Simulation summary

When a free-standing (110) film of 6 cation layers cut from monoclinic (P21/c) Hf0.5Zr0.5O2 (Hf and Zr in alternate planes, bare) is calculated with r2SCAN+rVV10 (remark: not checked against measurements), the layer-averaged cation Bader charge (cation layer 1 from the surface, mean of top and bottom) is 2.58 e, the layer-averaged cation Bader charge (cation layer 2 from the surface, mean of top and bottom) is 2.64 e and the layer-averaged cation Bader charge (cation layer 3 from the surface, mean of top and bottom) is 2.66 e.
When an isolated pair of neutral Ti and Hf atoms (lowest electronic state found, classical scattering by the repulsive part of the potential, by centre-of-mass energy) is calculated with scalar-relativistic PBE0 (remark: not checked against measurements), the diffusion cross-section Q⁽¹⁾ at E = 100 eV is 4.01 Å², the diffusion cross-section Q⁽¹⁾ at E = 300 eV is 2.57 Å², the diffusion cross-section Q⁽¹⁾ at E = 1000 eV is 1.45 Å² and the diffusion cross-section Q⁽¹⁾ at E = 3000 eV is 0.777 Å².
We ran HSE on La on Al's site in ScAl7N8 (Cm) (an ordered alloy, on the 2a site with 4 N neighbours at a mean 1.91 Å) and found that its photoluminescence linewidth at room temperature for recombination of a conduction-band electron with the defect in charge state +1 is 0.56 eV.
When wurtzite AlN alloyed with Er at 41.7% of the cation sites (zero stress, one Al28Er20N48 special quasirandom structure (SQS)) is calculated with r2SCAN+rVV10, the ρ is 6.375 g/cm³, the ω_eff,⊥ of the polar phonons (⊥ c) is 530 cm-1 and the effective polar phonon frequency along c is 446 cm-1.